DFT results

Formula, Space group, System, Method, Remark, Surface energy [J m⁻²]
Sr2RhTaO6, I4/m, (121)-oriented surface, DFT-r2SCAN, may be polar, 1.60